Calculated properties

When the bond-breaking step HCOOH* → HCOO* + hydrogen adatom on molybdenum (321) with a preadsorbed C6H6 density of 1.2 nm⁻² (1.67 nm² cell) is calculated with r²SCAN+rVV10//rev-vdW-DF2 (remark: not checked against measurements), the energy change of the surface reaction, each species adsorbed on its own is -1.48 eV. When cyclo[CH(CH2CH3)CH2CH2CH2CH2](ads) → cyclo[C(CH2CH3)CH2CH2CH2CH2](ads) + H(ads) over Al-terminated Ni2Al3 (10-11) is calculated with optB88-vdW//rev-vdW-DF2 (remark: not checked against measurements), the energy change of the surface reaction, each species adsorbed on its own is -0.27 eV. When the etch step (*Ge)GeH2F → *GeH + GeHF(g) (GeHF leaving) on hydrogen-terminated germanium (111) with one Ge-H bond per top-layer atom (1.25 nm² cell) is calculated with HSE06-D3(BJ)//r²SCAN+rVV10 with a CCSD(T) cluster correction (remark: r2SCAN+rVV10 missed its lab check on desorption), the reaction energy to separated products is 1.71 eV. We ran RPBE//rev-vdW-DF2 on the reaction of adsorbed Rh(cod) with adsorbed O to give adsorbed Rh and adsorbed cyclo[CH(O)CH2CH2CHCHCH2CH2CH] on Rh(100) (cod: 1,5-cyclooctadiene) (remark: this method puts whole depositions too far uphill) and found that its energy change of the surface reaction, each species adsorbed on its own is 1.46 eV. We ran r²SCAN+rVV10//rev-vdW-DF2 on the reaction HCl* → Cl* + H* on Si-terminated PtSi(011) (axes b < a < c) precovered with 6.3 Cl per nm² (1.58 nm² cell) (remark: not checked against measurements; the layer rearranges into a higher form than its reference, and a lower one may exist; the surface itself rearranges) and found that its energy change of the surface reaction, each species adsorbed on its own is -0.09 eV. We ran RPBE//rev-vdW-DF2 on the reaction AlH2(Cp)* → AlH2* + (Cp)* on Al-terminated NiAl(100) (remark: this method puts whole depositions too far uphill; an adsorbate's ring lies on the surface, and has nearly left its metal) and found that its energy change of the surface reaction, each species adsorbed on its own is -0.63 eV. We ran RPBE//rev-vdW-DF2 on the reaction CH3CHOH* → CH2CHOH* + H* on Pt(111) (remark: not checked against measurements) and found that its energy change of the surface reaction, each species adsorbed on its own is 0.04 eV. When the elementary step SiHF3* → SiF3* + H* at the Co/Si-terminated (110) surface of CoSi2 is calculated with rev-vdW-DF2 (remark: not checked against measurements), the energy change of the surface reaction, each species adsorbed on its own is -0.75 eV. When the reaction Si-N + H2 → Si-H + H-N of one molecule with one Si-N bond in amorphous Si4O5N2 (at one 1.71 Å bond picked as typical, with the attacked Si bonded to 1 O and 3 N, and the leaving N to 3 Si at angles of 113° and 119° to the bond) is calculated with PBE0-D3(BJ) on r²SCAN+rVV10 geometries (remark: the same calculation in r2SCAN+rVV10 missed its lab check on reaction energies; a learned potential made the glass; the attacked bond doesn't fully break), the ΔrE relative to the infinitely separated molecule and glass, negative if exoergic is 1.79 eV. We ran RPBE//rev-vdW-DF2 on the reaction Si2H6* → 2 SiH3* on Ni-terminated δ-Ni2Si(100) (axes b < a < c) precovered with 13.4 Si per nm² (1.05 nm² cell) (remark: not checked against measurements; the surface itself rearranges) and found that its energy change of the surface reaction, each species adsorbed on its own is -1.51 eV. When the reaction Si-O + HCl → Si-Cl + H-O of one molecule with one Si-O bond in densified non-crystalline SiO2 (at one 1.65 Å bond picked for a low transition state, with the attacked Si bonded to 4 O, and the leaving O to 2 Si at an angle of 116° to the bond) is calculated with PBE0-D3(BJ) on r²SCAN+rVV10 geometries (remark: the same calculation in r2SCAN+rVV10 missed its lab check on reaction energies; the glass is a bond-switching model), the ΔrE relative to the infinitely separated molecule and glass, negative if exoergic is 0.34 eV. When the reaction Sn-O + NH3 → Sn-NH2 + H-O of one molecule with one Sn-O bond in a-SnO2 (at one 2.07 Å bond picked as typical, with the attacked Sn bonded to 5 O, and the leaving O to 3 Sn at angles of 113° and 128° to the bond) is calculated with PBE0-D3(BJ) on r²SCAN+rVV10 geometries (remark: the same calculation in r2SCAN+rVV10 missed its lab check on reaction energies; a learned potential made the glass; other bonds change too; the search is unsure in glasses with a metal; the attacked bond doesn't fully break; includes a lasting rearrangement of the glass), the ΔrE relative to the infinitely separated molecule and glass, negative if exoergic is 1.45 eV. We ran RPBE//rev-vdW-DF2 on the isomerization of adsorbed cyclo[C(CH3)N(CH3)SiHN(CH3)] to adsorbed SiHN(C(CH3)(NCH3))(CH3) on the (0001) facet of Co (remark: not checked against measurements) and found that its energy change of the surface reaction, each species adsorbed on its own is -0.30 eV. We ran rev-vdW-DF2 on the reaction Zr(CH3)Cp2Cl* → ZrCp2Cl* + CH3* on Al-terminated D023-ZrAl3(110) (remark: this method puts whole depositions too far uphill) and found that its energy change of the surface reaction, each species adsorbed on its own is -0.64 eV. We ran RPBE//rev-vdW-DF2 on the reaction Zr(CH3O)(MeCp)(CH3)* → Zr(CH3O)(MeCp)* + CH3* on Si-terminated ZrSi2(021) (axes c < a < b) (remark: this method puts whole depositions too far uphill) and found that its energy change of the surface reaction, each species adsorbed on its own is -1.17 eV. We ran rev-vdW-DF2//r²SCAN+rVV10 on the reaction SbH3(g) → SbH2* + H* (dissociative adsorption) at two top atoms that face each other across a trough (bare Si and bare Si) on otherwise hydrogen-terminated Si(110) surface (1.25 nm² cell) (remark: not checked against measurements) and found that its reaction energy from separated reactants to product is -2.66 eV. We ran rev-vdW-DF2 on r²SCAN+rVV10 geometries on the reaction B-O + H2S → B-SH + H-O of one molecule with one B-O bond in BPSG with an atomic ratio B:P:Si = 3:2:14 (modeled as Si28B6P4O75) (at one 1.36 Å bond picked as typical, with the attacked B bonded to 3 O, and the leaving O to 1 B and 1 Si at an angle of 137° to the bond) (remark: the same calculation in r2SCAN+rVV10 missed its lab check on reaction energies; the glass is a bond-switching model; the attacked bond doesn't fully break) and found that its ΔrE relative to the infinitely separated molecule and glass, negative if exoergic is 1.05 eV. When the etch step (*C)2(*CH)CH + Cl(g) → (*C)2(*CH)C• + HCl(g) (Cl• taking H) on diamond(100)-(2×1), with one H on each dimer atom (1.01 nm² cell) is calculated with RPBE//r²SCAN+rVV10 (remark: not checked against measurements; without the halogen atom's spin-orbit coupling), the overall reaction energy, separated reactants to separated products is -0.05 eV. When the ligand transfer F* + Hacac → acac* + HF, which hands acac to a top Ga atom (originally bonded to 3 N and 3 F) on GaN(0001) with 0.75 ML F (relative to top-layer Ga) (1.40 nm² cell) is calculated with r²SCAN+rVV10 (remark: not checked against measurements; other bonds change too; the polar slab has an unscreened field), the reaction energy from the deepest bound state found to the separated products is 1.56 eV. We ran r²SCAN on r²SCAN+rVV10 geometries on the reaction Si-C + H2 → Si-H + H-C of one molecule with one Si-C bond in a-SiCN:H with 21 at.% H (modeled as Si46N32C26H28) (at one 1.9 Å bond picked as typical, with the attacked Si bonded to 3 N and 1 C, and the leaving C to 1 H and 3 Si at angles of 87°, 123° and 136° to the bond) (remark: the same calculation in r2SCAN+rVV10 missed its lab check on reaction energies; the glass is a bond-switching model; this glass's gap and easiest reactions may be those of defects) and found that its ΔrE relative to the infinitely separated molecule and glass, negative if exoergic is 2.20 eV. We ran r²SCAN+rVV10//rev-vdW-DF2 on HCOOH(ads) → CHOH(ads) + O(ads) on Me-amd-precovered (2.5 nm⁻²) Ir(111) (1.61 nm² cell, Me-amd: N,N'-dimethylacetamidinate) (remark: not checked against measurements) and found that its energy change of the surface reaction, each species adsorbed on its own is 0.29 eV. When the reaction acac* → CH3CCHC(CH3)O* + O* on Al/Cu-terminated η2-CuAl(001) (axes b < c < a) (acac: acetylacetonate) is calculated with RPBE//rev-vdW-DF2 (remark: not checked against measurements), the energy change of the surface reaction, each species adsorbed on its own is -0.16 eV. We ran rev-vdW-DF2 on the Langmuir–Hinshelwood step Ni(tmeda)Cl2* + Si* → Ni(tmeda)Cl* + SiCl* on Ni(111) (tmeda: tetramethylethylenediamine) (remark: this method puts whole depositions too far uphill) and found that its energy change of the surface reaction, each species adsorbed on its own is -1.14 eV. When the reaction Ta-N + HBr → Ta-Br + H-N of one molecule with one Ta-N bond in a-Ta3N5 (at one 1.93 Å bond picked for a low transition state, with the attacked Ta bonded to 6 N, and the leaving N to 2 Ta at an angle of 145° to the bond) is calculated with r²SCAN on r²SCAN+rVV10 geometries (remark: the same calculation in r2SCAN+rVV10 missed its lab check on reaction energies; a learned potential made the glass; other bonds change too; the search is unsure in glasses with a metal; the molecule falls apart with no barrier; the attacked bond doesn't fully break), the ΔrE relative to the infinitely separated molecule and glass, negative if exoergic is 0.51 eV. We ran optB88-vdW//rev-vdW-DF2 on the surface reaction SiCl3CH3* → CH3* + SiCl3* on tetragonal MoSi2(110) (Mo/Si termination) (remark: not checked against measurements) and found that its energy change of the surface reaction, each species adsorbed on its own is 0.56 eV. When the dissociation of adsorbed SiH3CH3 into adsorbed SiH2CH3 and H on CO-precovered Co/Si-terminated CoSi(100) (3.4 CO/nm²) (1.17 nm² cell) is calculated with optB88-vdW//rev-vdW-DF2 (remark: not checked against measurements), the energy change of the surface reaction, each species adsorbed on its own is -0.11 eV. When adsorbed Si3H8 → adsorbed SiH3SiH2SiH2 + adsorbed H on Ni/Si-terminated NiSi(111) bearing 0.6 iPr-dad ligands per nm² (1.54 nm² cell, iPr-dad: 1,4-diisopropyl-1,4-diazabutadiene) is calculated with r²SCAN+rVV10//rev-vdW-DF2 (remark: not checked against measurements; an adsorbed state may be short-lived), the energy change of the surface reaction, each species adsorbed on its own is -1.57 eV. When cyclo[CH(SiCl3)CHCHCHCH]* → Cp(ads) + SiCl3* on the Si/Ti-terminated (0001) surface of Ti5Si3 is calculated with optB88-vdW//rev-vdW-DF2 (remark: not checked against measurements; the program warned about an electronic state), the energy change of the surface reaction, each species adsorbed on its own is -2.51 eV. We ran rev-vdW-DF2//r²SCAN+rVV10 on the reaction O-H* + O-Ti(OH)3* → (O)2Ti(OH)2* + H2O (condensation; following O-H* + TiCl4 → O-TiCl3* + HCl and then O-TiCl3* + H2O → O-TiCl2(OH)* + HCl and then O-TiCl2(OH)* + H2O → O-TiCl(OH)2* + HCl and then O-TiCl(OH)2* + H2O → O-Ti(OH)3* + HCl; the grafted Ti is bonded to one O and two OH of the surface) on hydroxylated α-Al2O3(0001), with 15.3 bridging OH per nm² (1.37 nm² cell) (remark: not checked against measurements) and found that its reaction energy to the separated products is 0.92 eV, its ΔE_rxn,sep at the best site found is 0.74 eV, its ΔE to the adsorbed products (before desorption) is 0.16 eV and its desorption energy of the gaseous byproduct is 0.77 eV. We ran HSE06-D3(BJ)//r²SCAN+rVV10 on the etch step (*Si)GeCl3 + *Si-Cl → *Si-*Si + GeCl4(g), where the two that stay were already bonded before the step (GeCl4 leaving, with a neighbour's Cl; once the site has reacted with 2 HCl) on Si0.5Ge0.5(100)-(2×1), with one Cl on each dimer atom (at the Ge that starts bonded to Cl at 2.15, Cl at 2.16, Cl at 2.16 and Si at 2.45 Å, whose 2.45 Å bond breaks, 1.22 nm² cell) (remark: r2SCAN+rVV10 missed its lab check on desorption; includes the strain of a crowded layer; may include the relief of strain in an etched pit; one random arrangement of the alloy) and found that its reaction energy to separated products is 1.90 eV and its desorption energy E_des of the volatile product is 0.54 eV. We ran RPBE//rev-vdW-DF2 on *Mo(NH)I → *MoI + *NH on β-Mo2N(001) (Mo/N-terminated) (remark: this method puts whole depositions too far uphill; the program warned about an electronic state) and found that its energy change of the surface reaction, each species adsorbed on its own is 0.75 eV. When the reaction Hf(MeCp)N* → Hf(MeCp)* + N* on Hf/N-terminated HfN(100) is calculated with rev-vdW-DF2 (remark: this method puts whole depositions too far uphill), the energy change of the surface reaction, each species adsorbed on its own is 2.49 eV.